Simulation summary

- BaMnGa₂Ge (P4/mmm, tetragonal), +2.4% biaxial strain in the (100) plane: r2SCAN density of states within about 0.2 eV of the Fermi level 0.427 states/eV per atom, energy relative to the unstrained cell 15.06 meV/atom, mean in-plane stress, positive in tension 4.532 GPa
- Hf₄Al₂CF (P3̄m1, trigonal), on the lattice of Hf4Al2CN: LDA density of states within about 0.2 eV of the Fermi level 0.388 states/eV per atom
- Ba₂MnZn₂As₂O₂ (I4/mmm, tetragonal), -0.5% biaxial strain in the (001) plane: HSE06 density of states within about 0.2 eV of the Fermi level 0.032 states/eV per atom, spin polarisation near the Fermi level 52.82 %, largest spin moment on one atom 4.296 μB, energy relative to the unstrained cell 0.521 meV/atom, mean in-plane stress, positive in tension -0.868 GPa
- SrPtAl2Si (I4mm): r²SCAN+rVV10 density of states within about 0.2 eV of the Fermi level 0.344 states/eV per atom
- HfZr2VN4 (P2/m): r2SCAN density of states within about 0.2 eV of the Fermi level 0.215 states/eV per atom, spin polarisation near the Fermi level -28.64 %, largest spin moment on one atom 1.874 μB
- Ti₂Cu₂InGa (P6̄m2, hexagonal): PBEsol density of states within about 0.2 eV of the Fermi level 0.905 states/eV per atom, shear modulus (Hill average) 66.08 GPa, Young's modulus (Hill average) 169.3 GPa, elastic constant C11 238.1 GPa, elastic constant C12 103.5 GPa, elastic constant C13 77.95 GPa
- FePb₂ (P4₂/mnm, tetragonal): optB88-vdW (remark: not the ground state) density of states within about 0.2 eV of the Fermi level 1.349 states/eV per atom, spin polarisation near the Fermi level -53.69 %, largest spin moment on one atom 2.078 μB
- Ca₄La₄IrRu (I4/mmm, tetragonal), +0.5% biaxial strain in the (001) plane: PBEsol density of states within about 0.2 eV of the Fermi level 0.881 states/eV per atom, energy relative to the unstrained cell 0.372 meV/atom, mean in-plane stress, positive in tension 0.434 GPa
- La₄Pt (P2/m, monoclinic): HSE06 density of states within about 0.2 eV of the Fermi level 1.001 states/eV per atom
- Tl₄H₃F (I4/mmm, tetragonal), on the lattice of K4H3F: WC density of states within about 0.2 eV of the Fermi level 0.163 states/eV per atom
- CaPt₂Sn (P4/mmm, tetragonal): r²SCAN+SOC density of states within about 0.2 eV of the Fermi level 0.436 states/eV per atom, mean Fermi velocity 6.637 10⁵ m/s
- VWAuPt (Pmmm), on the lattice of VWRhPt: HSE06 density of states within about 0.2 eV of the Fermi level 0.706 states/eV per atom, mean Fermi velocity 3.917 10⁵ m/s
- B27 TiSi: optB86b-vdW density of states within about 0.2 eV of the Fermi level 0.309 states/eV per atom
- Pb₅C₄Ge (I4̄, tetragonal): r2SCAN density of states within about 0.2 eV of the Fermi level 0.030 states/eV per atom
- Ru₂Si (P6̄2m, hexagonal): HSE06 density of states within about 0.2 eV of the Fermi level 0.260 states/eV per atom
- Ti₇Ge (Pm3̄, cubic): HSE06 density of states within about 0.2 eV of the Fermi level 0.942 states/eV per atom
- A15 V₃Ga, +3% biaxial strain in the (001) plane: r2SCAN density of states within about 0.2 eV of the Fermi level 1.408 states/eV per atom, mean in-plane stress, positive in tension 6.186 GPa
- MgRu2B2 (P4/mbm): AM05 density of states within about 0.2 eV of the Fermi level 0.408 states/eV per atom
- W2RuAl (Cmmm): LDA (VWN) density of states within about 0.2 eV of the Fermi level 0.818 states/eV per atom
- MoGeO2 (R-3m), -3% uniaxial strain along [11-20]: LDA density of states within about 0.2 eV of the Fermi level 0.340 states/eV per atom, mean Fermi velocity 6.069 10⁵ m/s
- MnIrCoPb (F4̄3m, cubic), at 12 GPa: r2SCAN density of states within about 0.2 eV of the Fermi level 0.303 states/eV per atom, mean Fermi velocity 6.527 10⁵ m/s, spin polarisation near the Fermi level 44.02 %, largest spin moment on one atom 3.730 μB
- AgAlB4 (P6/mmm): HSE06 density of states within about 0.2 eV of the Fermi level 0.112 states/eV per atom
- Ga₂Al₂N₃Sb (Amm2, orthorhombic): optB88-vdW (remark: doubtful) density of states within about 0.2 eV of the Fermi level 0.250 states/eV per atom
- TiPtCuIn (F4̄3m, cubic), on the lattice of TiNiCuIn: HSE06 density of states within about 0.2 eV of the Fermi level 0.174 states/eV per atom, mean Fermi velocity 3.264 10⁵ m/s